| formula | method | unsigned longitudinal piezoelectric modulus d in the c direction [pC/N] |
|---|---|---|
| wurtzite beryllium telluride | r2SCAN, for one domain at 0 K | 3.0 |
| kappa-gallia | PBEsol, for one domain at 0 K | 5.4 |